Task: estimate the r2SCAN+rVV10 result for I4/mcm Ta2B(001) on Fm-3m NiO(100) (remark: this method failed a lab check: work of separation).
Answer: work of separation 3.86 J/m²

Q: What does HSE06 + spin-orbit coupling give for the InPSb (Sb fraction 0.0625)/InAsP (P fraction 0.75) interface grown on InP(001)?
A: The electron barrier from the first layer into the second is -0.0503 eV, the hole barrier from the first layer into the second is 0.0310 eV, the calculated first layer's gap is 1.11 eV and the calculated second layer's gap is 1.09 eV.

Q: What does r2SCAN+rVV10 with HSE06 band edges give for the CuZn(110)–monolayer HfS2 interface (remark: this method failed a lab check: a barrier's change between two contacts, against spectra)?
A: The electron barrier is 0.307 eV and the hole barrier is 1.75 eV.

Q: What does r2SCAN+rVV10 give for tetragonal CdGeAs2(100) deposited on hexagonal LiO(0001)?
A: The work of separation is 0.607 J/m², the shortest distance across is 2.34 Å and the interface dipole is 1.38 eV.

Task: estimate the r2SCAN+rVV10 with HSE06 band edges result for a bcc Nb(100) contact on rhombohedral KLaO2(10-14) (remark: this method failed a lab check: a barrier's change between two metals on one substrate).
Answer: electron barrier 0.987 eV and hole barrier 4.14 eV

Task: estimate the r2SCAN+rVV10 with HSE06 band edges result for a cubic CuBr(110)/tetragonal CuInSe2(110) junction.
Answer: valence offset (film less substrate) -0.230 eV and conduction offset (film less substrate) 1.22 eV

Q: What does r2SCAN+rVV10 give for Os(0001) on Sc2O3(110) (bixbyite structure) (remark: this method failed a lab check: a work of adhesion's change between two substrates)?
A: The work of separation is 1.62 J/m², the work of adhesion (at most twice the metal's surface energy) is 1.62 J/m² and the contact angle is 124 degrees.

Q: What does DFT-r2SCAN give for the Lu5Si3/Si(111) contact?
A: The interface energy is 0.755 J/m².